compound & system & method & remark & result \\
\hline
gas-phase reaction SiMe3(iBu) → SiHMe3 + Me2C=CH2 & - & transition-state theory on ωB97M-V//PBE0-D3(BJ) & not checked against measurements & log10 k∞ (s⁻¹) at 200 °C -24.6; log10 k∞ (s⁻¹) at 300 °C -18.1; log10 k∞ (s⁻¹) at 400 °C -13.4 \\
reaction Ir(acac)2* → Ir(CH3C(O)CHC(CH2)O)(acac)* + H* on Al/Ir-terminated IrAl(110) & acac: acetylacetonate & harmonic transition-state theory on optB88-vdW//rev-vdW-DF2 & the same calculation in rev-vdW-DF2 missed its lab check on barriers & log10 of the forward rate coefficient in s⁻¹ at 200 °C 9.3; log10 of the forward rate coefficient in s⁻¹ at 300 °C 9.9; log10 of the forward rate coefficient in s⁻¹ at 400 °C 10.3; common logarithm of the rate constant of the back reaction in s⁻¹ per site, at 300 °C and unit coverages 3.1 \\
the second transition state in the aqueous cleavage of the Ti-O bond of Ti(OH)3-OSi(OH)3 (a cluster model of a silicate of Ti) by F⁻ & 3 further explicit waters, etchant at 1 mol/L, a path on which the metal first binds the new group; at this point: 2 H transfers & B3LYP-D4/C-PCM & - & internuclear distance of the scissile Ti–O bond to the leaving group 2.108 angstrom; imaginary-mode frequency ν_i (magnitude) 621 cm⁻¹ \\
bare InP(110) & reaction AsH2C(CH3)3(g) → AsHC(CH3)3* + H* (dissociative adsorption; AsHC(CH3)3 goes to the In atom and H to the P atom) at two bonded surface atoms (bare In and bare P), 1.47 nm² cell & r²SCAN+rVV10 & - & ΔZPE (adsorbed reactants → transition state) -0.10 eV; zero-point energy of the transition state relative to that of the isolated reactants -0.09 eV; ZPE contribution to the adsorption energy of the intact reactant 0.01 eV; zero-point correction to the reaction energy (from the separated reactants to the product) 0.01 eV \\
amorphous Al2O3 surface with an OH density of 7.2 nm⁻² & MoO2Cl2 adsorbed on a full inhibitor layer of CF3C2H4SH (bound by CF3C2H4SH + OH* → C3H4SF3* + H2O; 2.7 per nm²), less one molecule per cell,, 1.11 nm² cell & HSE06-D3(BJ)//r²SCAN+rVV10 & not checked against measurements; one patch of a glass that a learned potential made; the slab has a lower form & molecular adsorption energy (negative if bound) -1.56 eV \\
amorphous SiO2 surface with an OH density of 4.1 nm⁻² & reaction O-H* + Mo(C6H6)2 → O-Mo(C6H6)(C6H6·H)* at a full inhibitor layer of bis(dimethylamino)dimethylsilane (bound by SiMe2(NMe2)2 + H* → SiC4H12N* + C2H7N; 2.1 per nm²), 1.45 nm² cell & rev-vdW-DF2//r²SCAN+rVV10 & not checked against measurements; a structure isn't fully relaxed; one patch of a glass that a learned potential made; the slab has a lower form & ΔE‡ relative to the separated reactants 1.85 eV; inhibitor-induced shift in transition-state energy (inhibited minus uninhibited surface, each at its best site) 1.84 eV; reaction energy to the adsorbed products, relative to the separated reactants 1.22 eV \\
wurtzite Al0.75Sc0.25N co-doped with Zn (4.17% of cation sites) and Hf (4.17% of cation sites) & stress-free, one quasi-random Al32Sc12Hf2Zn2N48 cell & PBEsol & - & low-frequency dielectric constant for E ⊥ c, clamped cell 9.98; low-frequency dielectric constant for E ∥ c, clamped cell 13.65 \\
single Cr atom on Se-deficient freestanding monolayer 1T-HfSe2, one Se atom removed from the top surface & at the transition state for passing through & r²SCAN+rVV10 & - & deformation energy of the sheet 0.35 eV \\
PF2* → PF* + F* on Rh(111) & - & r²SCAN+rVV10//rev-vdW-DF2 & the same calculation in rev-vdW-DF2 missed its lab check; the slab's lower magnetic state isn't used & E_a from the adsorbed reactant 0.84 eV \\
amorphous oxide with a metal composition of In:Ga:Zn = 3:1:2 & Zn atom (bonded to 4 O; 3.71 Å from the defect) at an O vacancy holding one H (charge +1; as H on metal; the missing O was bonded to 3 In and 1 Ga; nearest metals In at 2.0 Å, In at 2.2 Å, In at 2.3 Å, Ga at 2.8 Å and Zn at 3.2 Å) & r2SCAN & such values missed their lab check; a learned potential made the glass & C_Q(⁶⁷Zn) 32.4 MHz; η (EFG) 0.29 \\
aqueous cleavage of the Hf-N bond of Hf(NH2)3-NHHf(NH2)3 (a cluster model of a nitrogen-rich nitride of Hf) by HCl & 3 further explicit waters, etchant at 1 mol/L, its parts already together, a path on which the metal first binds the new group & ωB97M-V/SMD//B3LYP-D4 & this method missed its lab check; rough, as its top isn't a saddle; the metal has fewer neighbors than in many solids, so may react far more easily than its film; the metal may hold too few waters; ωB97M-V's barriers on metals are below measured ones; forms with a further bridge, which can be much lower, were left out & gas-phase electronic contribution to the activation free energy at 25 °C 139.8 kJ mol⁻¹; implicit-solvent correction to the activation free energy at 25 °C -70.9 kJ mol⁻¹; zero-point vibrational energy (ZPVE) contribution to the Gibbs energy of activation at 25 °C -7.6 kJ mol⁻¹; thermal enthalpy part of the Gibbs energy barrier at 25 °C 1.0 kJ mol⁻¹; entropy term (-TΔS) of the free energy barrier at 25 °C -3.2 kJ mol⁻¹ \\
WO(C2H4)Cl3/W(110) & - & rev-vdW-DF2 & a bond is so stretched that an adsorbate may be little more than its pieces; some starts fell apart, so it may be short-lived & shortest bond from adsorbate W to surface W 2.52 angstrom; nearest surface W distance from adsorbate C 2.28 angstrom; nearest surface W distance from adsorbate H 2.05 angstrom; nearest surface W distance from adsorbate Cl 2.46 angstrom; nearest surface W distance from adsorbate O 2.07 angstrom; length of the W–C bond in the adsorbed state 2.21 angstrom \\